compound; case; functional; remark; isotropic hyperfine parameter a for ²⁷Al [MHz]; b(²⁷Al) = (A_∥ − A_iso)/2 [MHz]
AlN; Y_{Al}-Ti_{Al} pair, charge -1, spin 1, about Cs symmetry, nucleus: Al with 4 N at 1.83 to 1.91 Å, 3.17 Å from the atom with the most spin, mean of 2 alike; DFT-HSE06; the isotropic part lacks core polarization; 5.29; 0.60